Calculations on a neutral Nb-site vacancy in cubic NbNi5 (space group F-43m, cubic) (24-atom cell) with HSEsol yield a density of electronic states g(E) within roughly 0.4 eV on either side of the Fermi level of 0.605 states/eV per atom. Calculations on a neutral Ru antisite on the Pt site in orthorhombic Ru2CoPtAl4 (space group Cmmm, orthorhombic) (32-atom cell) with DFT-r2SCAN yield a density of electronic states g(E) within roughly 0.4 eV on either side of the Fermi level of 0.448 states/eV per atom, a spin polarisation of the electronic states near the Fermi level of -6.91 %, a total spin magnetic moment of the cell of 1.75 Bohr magnetons and a largest on-site spin moment of 1.000 Bohr magnetons. With r2SCAN+D3(BJ)-ATM, we obtain for monoclinic Mg2CdSc6In3 (space group C2/m, monoclinic) a density of electronic states g(E) within roughly 0.4 eV on either side of the Fermi level of 0.788 states/eV per atom. With MS0, we obtain for a neutral Pt-site vacancy (site 5 of 5) in triclinic Pt5Cu4 (space group P1, triclinic) (36-atom cell) a density of electronic states g(E) within roughly 0.4 eV on either side of the Fermi level of 0.839 states/eV per atom. With optPBE-vdW, we obtain for A15 Ta3Au (space group Pm-3n) a density of electronic states g(E) within roughly 0.4 eV on either side of the Fermi level of 1.138 states/eV per atom. Calculations on Cd substituting for In in Yb2Pd2In (space group P4/mbm) (1 in 6) with DFT-r2SCAN (remark: doubtful: the average over energy may be far from the value at the Fermi level itself, and can even change the other way) yield a density of electronic states g(E) within roughly 0.4 eV on either side of the Fermi level of 5.165 states/eV per atom. With DFT-r2SCAN, we obtain for a Zn-on-Ni substitution in monoclinic SrNi4Cu8 (space group C2/m, monoclinic) (1 in 8) a density of electronic states g(E) within roughly 0.4 eV on either side of the Fermi level of 0.523 states/eV per atom. Calculations on a Li-on-Fe substitution (next to 8 Fe) in cubic Fe11Si5 (space group Pm-3m, cubic) (1 in 22) with DFT-PBEsol yield a density of electronic states g(E) within roughly 0.4 eV on either side of the Fermi level of 0.745 states/eV per atom, a spin polarisation of the electronic states near the Fermi level of 33.06 %, a total spin magnetic moment of the cell of 17.18 Bohr magnetons and a largest on-site spin moment of 2.463 Bohr magnetons. With DFT-r2SCAN, we obtain for a neutral Rh-site vacancy (next to 6 Rh and 6 Ru) in tetragonal Ru4Rh5 (space group I4/mmm, tetragonal) (27-atom cell) a density of electronic states g(E) within roughly 0.4 eV on either side of the Fermi level of 1.051 states/eV per atom. With TM, we obtain for monoclinic LaNi6Cu6 (space group C2/m, monoclinic) a density of electronic states g(E) within roughly 0.4 eV on either side of the Fermi level of 0.841 states/eV per atom. Calculations on hexagonal Hf4AuZnC2 (space group P-6m2, hexagonal) with DFT-HSE06 yield a density of electronic states g(E) within roughly 0.4 eV on either side of the Fermi level of 0.446 states/eV per atom. With DFT-PBEsol, we obtain for Zr3C2Sn MAX phase a density of electronic states g(E) within roughly 0.4 eV on either side of the Fermi level of 0.267 states/eV per atom. With DFT-r2SCAN, we obtain for orthorhombic SrLa2Mg3Pd6Hg3 (space group F222, orthorhombic) a density of electronic states g(E) within roughly 0.4 eV on either side of the Fermi level of 0.467 states/eV per atom and an energy relative to the composition-weighted average of SrMgPd2Hg and LaMgPd2Hg in their I-4m2 forms of 4.266 meV per atom. With BEEF-vdW, we obtain for an Al-on-Sn substitution (site 2 of 3) in rhombohedral Sn3Ge11 (space group R3m, rhombohedral) (1 in 9) a density of electronic states g(E) within roughly 0.4 eV on either side of the Fermi level of 0.110 states/eV per atom. With DFT-PBEsol, we obtain for a neutral Ta-site vacancy (site 3 of 3) in triclinic Hf3Ta3NbC7 (space group P1, triclinic) (28-atom cell) (remark: doubtful: it relaxed to a cell whose proportions differ from the given one's by over 8%) a density of electronic states g(E) within roughly 0.4 eV on either side of the Fermi level of 0.242 states/eV per atom. With TM, we obtain for a neutral Au-site vacancy (12-fold site) in tetragonal Au7AgGa2Sb2 (space group I4/mmm, tetragonal) (24-atom cell) a density of electronic states g(E) within roughly 0.4 eV on either side of the Fermi level of 0.434 states/eV per atom. With DFT-PBEsol, we obtain for a neutral Sr interstitial in orthorhombic Sr4MoVO8 (space group Cmmm, orthorhombic) (28-atom cell) (remark: doubtful) a density of electronic states g(E) within roughly 0.4 eV on either side of the Fermi level of 0.338 states/eV per atom, a spin polarisation of the electronic states near the Fermi level of -3.38 %, a total spin magnetic moment of the cell of 1.878 Bohr magnetons and a largest on-site spin moment of 1.006 Bohr magnetons. With rev-vdW-DF2, we obtain for La2Zn3Al6 (space group P31m) a density of electronic states g(E) within roughly 0.4 eV on either side of the Fermi level of 0.294 states/eV per atom. Calculations on a Fe-on-Nb substitution in A15 niobium-germanium (1 in 24) with DFT-r2SCAN yield a density of electronic states g(E) within roughly 0.4 eV on either side of the Fermi level of 0.948 states/eV per atom. With DFT-r2SCAN, we obtain for a Br-on-Se substitution (next to 3 Ta) in a sheet of VTaCSe2 (12.5% Br) a density of electronic states g(E) within roughly 0.4 eV on either side of the Fermi level of 0.294 states/eV per atom. With DFT-r2SCAN, we obtain for a Pb-on-Mg substitution (13-fold site) in trigonal Mg6PtGa2 (space group P31m, trigonal) (1 in 36) a density of electronic states g(E) within roughly 0.4 eV on either side of the Fermi level of 0.340 states/eV per atom. With DFT-r2SCAN, we obtain for an In-on-Si substitution in CsCl-type ruthenium monosilicide (space group Pm-3m, cubic) (1 in 16) a density of electronic states g(E) within roughly 0.4 eV on either side of the Fermi level of 0.137 states/eV per atom. With HISS, we obtain for triclinic Ta5Cu4Ge4 (space group P-1, triclinic) a density of electronic states g(E) within roughly 0.4 eV on either side of the Fermi level of 0.212 states/eV per atom. With HISS+SOC, we obtain for a Mg-on-La substitution in rhombohedral perovskite LaCuO3 (25% Mg) a density of electronic states g(E) within roughly 0.4 eV on either side of the Fermi level of 0.162 states/eV per atom.